Computed values

LDA gives a (11-20)-oriented surface of rhombohedral GaTi2C (R-3m) (4.6 Å film) a work function of 3.82 eV.

HSE06 gives the (10-10) surface of LuAuIn (P-62m) (6.7 Å film) a work function of 3.80 eV.

PBEsol predicts that a (110)-oriented surface of cubic GaCu2Zr (Fm-3m) (6.5 Å film) has a work function of 4.40 eV.

PBEsol predicts that a film, in (10-10) orientation, of Al5V (about 13 Å thick ({11-20} on the underlying hexagonal axes), with Ga for the outermost Al) has a work function of 4.06 eV.

r²SCAN gives the (100) surface of Zr2Zn3 (Fdd2) (6.9 Å film) a work function of 3.71 eV.

PBEsol predicts that a (100)-oriented surface of tetragonal Zn2BaSb2 (P4/nmm) (10.1 Å film) has a work function of 3.69 eV.

r²SCAN gives a (110)-oriented surface of tetragonal Zn5Cu4Pd (P4/mmm) (4.2 Å film) (remark: doubtful: the cells may differ in a second way, such as a distortion that only some of them made, so their differences needn't come from the stated change) a work function of 4.56 eV.

r²SCAN+SOC predicts that a (110)-oriented surface of tetragonal CuRhTi (I4mm) (11.1 Å film) has a work function of 4.46 eV.

r²SCAN gives a (11-20)-oriented surface of hexagonal HfNbCSn (P63mc) (8.1 Å film) a work function of 3.79 eV.

r²SCAN+D3(BJ)-ATM predicts that a 2D form of monoclinic ZrHfS2Te2 (P2/m) (3 layers) (remark: doubtful) has a work function of 5.11 eV.

GAM gives a sheet of NiPSe3 (C2/m) (1 layer) (remark: not the ground state) a work function of 4.92 eV.

EV93 predicts that a film, in (110) orientation, of PtRh8 (about 11 Å thick ({100} on the underlying cubic axes), with Co for the outermost Rh) has a work function of 3.76 eV.